Computed values

Crystal	Space group	Case	Theory	Remark	Result
lanthanum lutetium oxide (LaLuO$_{3}$)	C2/m	+1% uniaxial strain parallel to [100]	r²SCAN	-	effective mass of electrons 1.24 mₑ
γ′-CFe$_{4}$	-	-	r²SCAN	doubtful	E$_{f}$ 0.14 eV atom⁻¹
C$_{4}$Si$_{3}$Sn	P$\bar{4}$3m	-	GGA-PBE	-	hole effective mass m$_{h}$* harmonically averaged over directions 0.601 mₑ
MnSe$_{2}$Zn	C2/m	+2% biaxial strain in (001), no Poisson relaxation	PET-OMat-S (machine-learned potential)	-	E(ε) − E(0) 6.870 meV/atom; mean in-plane stress (negative in compression) 2.625 GPa
LAO (LaAlO$_{3}$)	P6$_{3}$/mmc	-	GGA-PBE	-	total-energy difference E − E_Pm$\bar{3}$m 212.9 meV/atom
Al$_{6}$CuPt$_{2}$	P$\bar{3}$m1	P = 2 GPa	GGA-PBEsol	-	mean atomic volume 16.3 A^3/atom
InSe$_{4}$V	P2/m	-	PBE+D3(BJ)	-	minimum first-shell distance around V 2.479 Å; longest V–neighbour distance in the first coordination sphere 2.500 Å
HfO$_{6}$Sr$_{2}$Ti	Amm2	-3% biaxial strain in (001), no Poisson relaxation	GGA-PBE	-	E(ε) − E(0) 30.60 meV/atom; mean in-plane stress (negative in compression) -12.68 GPa
SbVS4	P63/mmc	on the lattice of SbVSe4	PBE+D3(BJ)	-	net magnetic moment μ 0.16 μB per atom
C$_{3}$W$_{2}$Zr$_{2}$	R3m	biaxial ε$_{∥}$ = -0.5%, (0001) plane	r²SCAN	-	relative change in the (0001) interplanar spacing 0.369 %
VNi3Te8	-	sheet	LDA	not the ground state	workfunction 4.75 eV
O$_{5}$TaV	Pm	fixed TaNbO$_{5}$ cell	r²SCAN	-	theoretical VBM–CBM gap 0.70 eV
Mn$_{3}$SeTe$_{2}$	P$\bar{3}$m1	-	GGA-PBEsol	-	mean atomic volume 20.4 A^3/atom
Nb$_{2}$O$_{8}$RuW	Cmm2	biaxial ε$_{∥}$ = -1%, (001) plane	GGA-PBE	-	cell length a 6.834 Å; lattice parameter b 6.887 Å; lattice parameter c 5.809 Å; density 7.273 g/cm^3; nearest-neighbor distance averaged over all atoms 1.988 Å; minimum first-shell distance around Ru 1.968 Å
RuCo3Si8	R-3m	at 2.5 GPa	PET-OMAD-S (machine-learned potential)	-	mean atomic volume 12.9 A^3/atom
GaN$_{2}$Sc	P$\bar{4}$m2	-	GGA-PBEsol	-	E$_{f}$ -1.08 eV atom⁻¹